Calculated properties

## substitutional nitrogen impurity (N_O) in low-density (4.75 g cm⁻³) amorphous InGaZnO4, first shell of the O site before the defect is introduced: Ga at 1.83 Å, In at 2.10 and 2.21 Å
r2SCAN results
remark: a learned potential made the glass; not checked against measurements, and a related check on crystals missed; one site in one model
transition level above valence band (+1/-1): 0.63 eV

## 3C-silicon carbide, sodium replacing carbon (Na_{C})
HSE06 results
remark: a less sure level
transition level above valence band (+3/+2): 1.13 eV
transition level below conduction band (+3/+2): 1.10 eV

## monoclinic hafnium oxide (P21/c), interstitial argon atom (Ar_{i})
G0W0 from r2SCAN + r2SCAN relaxation energies results
remark: the carriers may be the host's own; a lower state may be missing; the host's gap may be too narrow; the carriers probably lie mostly on the host's atoms; not converged with the cell's size; not checked against measurements
transition level above valence band (+2/0): 1.67 eV
transition level above valence band (0/-1): 5.80 eV

## cubic SrTiO3 (Pm-3m), Ru on Sr's site
DD-RSH-CAM results
remark: less sure for a partly filled d or f shell
transition level above valence band (+4/+3): 0.72 eV
transition level below conduction band (+4/+3): 3.55 eV
transition level above valence band (+3/+2): 1.20 eV
transition level below conduction band (+3/+2): 3.07 eV
transition level above valence band (+2/+1): 2.19 eV
transition level below conduction band (+2/+1): 2.08 eV

## a vacancy of S beside a vacancy of S across the layer in free-standing monolayer 2H-MoS2
r2SCAN+rVV10+SOC results
remark: such values missed their lab check
transition level above valence band (+1/0): -0.35 eV
transition level below conduction band (+1/0): 2.08 eV
transition level relative to the vacuum level (+1/0): -6.48 eV
transition level above valence band (0/-1): 1.48 eV
transition level below conduction band (0/-1): 0.25 eV
transition level relative to the vacuum level (0/-1): -4.65 eV

## Si2ON2 (Cmc21), Au on Si's site
G0W0 from r2SCAN + r2SCAN relaxation energies results
remark: spin-orbit coupling matters here, and is left out; less sure for a partly filled d or f shell; the host's gap may be too narrow; not converged with the cell's size; not checked against measurements
transition level above valence band (-1/-2): 3.68 eV

## Se_W substitutional impurity in unsupported Janus monolayer WSSe with 2H structure
r2SCAN+rVV10 results
remark: such values missed their lab check
transition level above valence band (+1/0): 0.11 eV
transition level below conduction band (+1/0): 1.74 eV
transition level relative to the vacuum level (+1/0): -5.56 eV
transition level above valence band (0/-1): 1.30 eV
transition level below conduction band (0/-1): 0.55 eV
transition level relative to the vacuum level (0/-1): -4.37 eV

## S on Sn's site in free-standing monolayer 1T-SnS2
rev-vdW-DF2 results
remark: such values missed their lab check
transition level above valence band (0/-1): 1.89 eV
transition level below conduction band (0/-1): -0.41 eV
transition level relative to the vacuum level (0/-1): -5.05 eV
transition level above valence band (-1/-2): 2.28 eV
transition level below conduction band (-1/-2): -0.79 eV
transition level relative to the vacuum level (-1/-2): -4.67 eV